Calculated properties

| Compound | Space group | Case | Functional | Remark | Result | measured |
|---|---|---|---|---|---|---|
| Li2MgIn intermetallic | Fm-3m, cubic | (110)-oriented surface, 11.7 Å slab | HSE12s+SOC | - | calculated bandgap 0.00 eV | - |
| potassium monophosphide | P212121, orthorhombic | (100)-oriented surface, 15.0 Å slab | PET-OMAD-S (machine-learned potential) | - | surface formation energy 0.41 J/m² | - |
| Zr4TeS7 | Cm, monoclinic | - | rVV10 | doubtful | near-Fermi-level density of states (DOS, window half-width ≈ 0.4 eV) 0.216 states/eV per atom | - |
| Sc3PtAu2In3 intermetallic | P31m, trigonal | Zn_In, 1-in-9 replacement | LDA | - | near-Fermi-level density of states (DOS, window half-width ≈ 0.4 eV) 0.552 states/eV per atom | - |
| CsAuSe2S | C2/c | - | HSE06 | - | calculated minimum direct energy gap 2.584 eV | - |
| Mg2Zn3S3Te2 | R3m | - | HSE06 | - | calculated bandgap 1.56 eV | - |
| In2AlPSb2 | I-4m2, tetragonal | - | r²SCAN | - | mean atomic volume 29.9 Å³ per atom | - |
| Hf6AuAs2 (hafnium gold arsenide) | P-62m, hexagonal | (10-10)-oriented surface, 6.4 Å slab | PBEsol | - | electron work function 4.01 eV | - |
| WMo3Se3Te5 | P1, triclinic | S_Te (site 2 of 5), 1-in-10 replacement | r²SCAN | - | calculated largest energy gap near the Fermi level 0.758 eV; calculated energy gap between occupied and unoccupied states 0.758 eV | - |
| sodium aluminum iodide | I-4, tetragonal | (100)-oriented surface, 17.8 Å slab | PET-OMAD-S (machine-learned potential) | - | surface formation energy 0.01 J/m² | - |
| ScHf2N3 (scandium hafnium nitride) | P-3m1, trigonal | substitutional vanadium on the Hf site, 1-in-8 replacement | HISS | - | total spin moment m_s of the cell 2.278 μ_B; largest atomic spin magnetic moment 2.251 μ_B | - |
| Y2BiO2 (yttrium bismuth oxide) | I4/mmm, tetragonal | Hf_Bi, 1-in-5 replacement | PET-MAD-S 1.6 (machine-learned potential) | - | substitutional energy 2.78 eV | - |
| Ti4Pd4Zn intermetallic | I4/mmm, tetragonal | (001)-oriented surface, 3.8 Å slab | vdW-DF-cx | - | calculated bandgap 0.00 eV | - |
| pyrite-type zinc dioxide | - | Cu_Zn, 1-in-16 replacement | HSE06 | doubtful: it includes the strain energy of another functional's geometry | substitutional energy 1.82 eV | - |
| Cr2InCl6 (chromium indium chloride) | P-31m, trigonal | (11-20)-oriented surface, 6.2 Å slab | LDA | - | VBM depth below vacuum 5.70 eV | - |
| Ca2Cu4Zn3Al intermetallic | P-4m2, tetragonal | neutral Cu_Zn (5-fold site), relative to the pure elements, supercell of 30 atoms | PBEsol | - | formation enthalpy 0.41 eV | - |
| Ta3V8Au intermetallic | P3m1, trigonal | - | SevenNet-0 (machine-learned potential) | - | G_VRH 42.44 GPa; modulus of elasticity (Hill average) 118.6 GPa; stiffness matrix element C11 247.2 GPa; stiffness matrix element C12 161.4 GPa; stiffness matrix element C13 163.7 GPa; stiffness matrix element C33 262.7 GPa | - |
| Ta7Mo intermetallic | Cmmm, orthorhombic | Hf_Ta (next to 8 Ta), 7.14% Hf doping | mBEEF | - | near-Fermi-level density of states (DOS, window half-width ≈ 0.4 eV) 1.218 states/eV per atom | - |
| CoNi3CuAl5 intermetallic | P4mm, tetragonal | neutral Ni_Cu, relative to the pure elements, supercell of 40 atoms | r²SCAN | - | formation enthalpy -0.81 eV | - |
| Fe8Si (iron silicide) | I4/mmm, tetragonal | - | HISS | - | near-Fermi-level density of states (DOS, window half-width ≈ 0.2 eV) 0.354 states/eV per atom; spin polarization near the Fermi level -46.52 %; largest atomic spin magnetic moment 2.965 μ_B | - |
| Mg3SSe2 | Immm, orthorhombic | (010)-oriented surface, 10.7 Å slab | r²SCAN | - | surface formation energy 0.41 J/m² | - |
| Ba2SrTi2O7 (barium strontium titanium oxide) | Cmmm, orthorhombic | - | r²SCAN | - | heat of formation -3.39 eV/atom | - |
| double perovskite MgLa2GeO6 | - | Zr_La, 1-in-6 replacement | PBEsol | doubtful: the cell isn't fully relaxed | substitutional energy 3.24 eV | - |
| LiNbO3-type ZnSnO3 | R3c | Ag substituting for Zn, 1 in 8 | HSE06 | doubtful | calculated largest energy gap near the Fermi level 1.319 eV | undoped ZnSnO3 (R3c): band gap = 3.4 eV |
| Ba3Au4 | Immm | - | PBEsol | - | lowest Γ-point phonon frequency excluding acoustic modes (imaginary reported as negative) 28.64 1/cm | - |
| Cs2TaBr6 (cesium tantalum bromide) | P-3m1, trigonal | - | PET-OMat-S (machine-learned potential) | - | mean atomic volume 38.4 Å³ per atom | - |
| AlB2 | P6/mmm | (11-20) surface, 6.0 Å film | HSE06 | doubtful | electron work function 4.92 eV | - |
| TaNb9 intermetallic | P4/mmm, tetragonal | (101)-oriented surface, 12.8 Å slab | HISS | - | electron work function 3.57 eV | - |
| Ni4Si (nickel silicide) | I4/m, tetragonal | (110)-oriented surface, 7.7 Å slab | r²SCAN | - | near-Fermi-level density of states (DOS, window half-width ≈ 0.2 eV) 1.200 states/eV per atom | - |
| Rb2TeAt6 | I4/m, tetragonal | - | r²SCAN | - | heat of formation -1.03 eV/atom | - |
| Ti2InN | R3m | neutral B interstitial, 28-atom cell | PBEsol | - | near-Fermi-level density of states (DOS, window half-width ≈ 0.4 eV) 0.521 states/eV per atom | - |
| W2MoVO8 (tungsten molybdenum vanadium oxide) | - | slab cut parallel to the (010) plane, roughly 10 angstroms thick, using the ordered phase's crystallographic axes | PBEsol | doubtful | electron work function 5.05 eV | - |